r2SCAN gives AlP (F-43m) with Te replacing 3.12% of the P atoms (7.6×10²⁰ cm⁻³) (periodic array of neutral dopants, at the undoped r2SCAN lattice, no spin-orbit coupling) (remark: not checked against measurements) an electron Fermi energy (EF − Ec) with the donors replaced by host atoms and their electrons compensated by jellium of 0.353 eV.
r2SCAN gives an In atom (bonded to 5 O and 1 H; to 6 O without the defect; 1.92 Å from the defect) at interstitial H (charge -1; as H on metal; nearest metals Zn at 1.7 Å, In at 1.9 Å, In at 3.1 Å, Zn at 3.2 Å and In at 3.2 Å) in a-In–Ga–Zn–O with cation ratio In:Ga:Zn = 4:1:1 (remark: not checked against measurements; a learned potential made the glass; usually not the lowest form at this charge; without the cell's charged background, about 0.2 eV higher per unit of positive charge; with the core hole its sign may differ) a ΔEB(In 1s, initial state) with respect to the pristine-film In average of -0.10 eV and an initial-state ΔBE(In 1s) vs. the same atom without the defect of 0.40 eV.
HISS predicts that a Si vacancy near the interface of coherently strained Si₀.₇₅Ge₀.₂₅ on a Si(001) substrate (3.4 Å into the Si from interface 1) (remark: one site in one model; a nearby site is lower; a lower state of another sort isn't counted; the same calculation in HSE06 missed its lab check) has an energy of the +1/0 transition level relative to the valence-band edge of Si₀.₇₅Ge₀.₂₅ of 0.20 eV and an energy of the 0/-1 transition level relative to the valence-band edge of Si₀.₇₅Ge₀.₂₅ of 0.61 eV.
harmonic transition-state theory on optB88-vdW//rev-vdW-DF2 predicts that the reaction HI* + F* → HF* + I* on Mo(110) precovered with 10.7 F per nm² (1.12 nm² cell) (remark: the same calculation in rev-vdW-DF2 missed its lab check on clean surfaces' barriers; an adsorbed state may be short-lived; the layer rearranges into a higher form than its reference, and a lower one may exist; the layer has a lower arrangement that the search missed) has a log10 of the forward reaction rate per site in s⁻¹ at unit coverages and 200 °C of 9.7, a log10 of the forward reaction rate per site in s⁻¹ at unit coverages and 300 °C of 10.2, a log10 of the forward reaction rate per site in s⁻¹ at unit coverages and 400 °C of 10.5 and a log₁₀(k_−1/s⁻¹), reverse step, per site with θ = 1 for each reacting adsorbate, T = 300 °C of 3.4.
r2SCAN on HSE06 geometries predicts that Ge on Zr's site next to Nb on Zr's site in monoclinic ZrO2 (P21/c) (charge 0, spin 1/2, about C1 symmetry, nucleus: Ge with 3 O at 1.84 to 1.86 Å, part of the defect and with the most spin) (remark: this charge is never the stable one) has a nuclear quadrupole coupling constant CQ of ⁷³Ge of 30.8 MHz and an atomic spin population (Voronoi partitioning) of 0.470 electrons.
HSE06 on r2SCAN geometries gives an H atom (no metal; nearest O at 2.31 and 2.46 Å) with the most spin in its sphere at an O vacancy with two H 3.8 and 4.0 Å away (charge +1; as unbonded H and H on metal; the missing O was bonded to 3 Ga; the metals nearest to the vacant site are Ga at 1.7 Å, Ga at 2.1 Å, Ga at 2.5 Å, Ga at 3.0 Å and Ga at 3.4 Å) in amorphous gallium-zinc oxide (5:1 Ga:Zn) (remark: a learned potential made the glass; this form is never the stable one in HSE06) an A_iso(¹H) of 1293 MHz, a ¹H hyperfine interaction along the principal axis of weakest coupling of 1287 MHz, a principal value of A(¹H) with the second-largest magnitude of 1294 MHz and a largest-magnitude principal value of the ¹H hyperfine tensor of 1297 MHz.
HISS gives an O vacancy near the interface of HfO2/SiO2 on Si(001) (model 2) (2.4 Å into the amorphous SiO2 from interface 3, the second interface of SiO2 with HfO2, at a site bonded to 2 Si) (remark: one site in one model; one charge is only metastable; the same calculation in HSE06 missed its lab check) a thermodynamic transition level ε(+2/0) relative to the Si valence band maximum of -0.35 eV.
r2SCAN predicts that the Ge_Al–Mg_Al pair in α-Al₂O₃ (R3̄c) (in its lowest form at each charge) (remark: the pair may not be bound; not checked against measurements) has a lowest principal value of the elastic dipole tensor for q = -2, EF = E_VBM (positive = expansive) of 10.2 eV, an intermediate principal value of the elastic dipole tensor (positive = expansive) for charge state -2, Fermi level at the VBM of 35.4 eV and a maximum principal elastic dipole, charge -2, EF − E_VBM = 0 (positive for expansion) of 38.9 eV.